Crystal, Symmetry, Method, Remark, Result
Ag2MnZrS4, No. 6, r2SCAN+rVV10, -, depth of the polar well 0.6 meV per atom; barrier to reversing the polarisation 25.2 meV per atom
B2 TbMg, -, "PBEsol, quasi-harmonic to first order", -, mean linear thermal expansion from 300 to 1000 K by PBEsol 16.1 10⁻⁶/K; mean linear thermal expansion at 300 K by PBEsol 15.0 10⁻⁶/K; mean Grüneisen parameter at 300 K by PBEsol 1.24; thermal pressure coefficient at 300 K by PBEsol 1.92 MPa/K
TaO2I, No. 44, r2SCAN+rVV10, without LO-TO splitting, highest zone-center phonon 737 cm⁻¹
Mg2PtCd, No. 225, DFT (r2SCAN), -, share of sunlight that a flat surface absorbs 23 %; plasmonic quality −ε1/ε2 at 633 nm 0.44; reflectance at 633 nm 67 %; transmittance of daylight through a film 10 nm thick 20 %; contrast of the reflectance between polarisations at 633 nm 0 points; ratio of the second-greatest to the greatest of the three principal plasma energies 1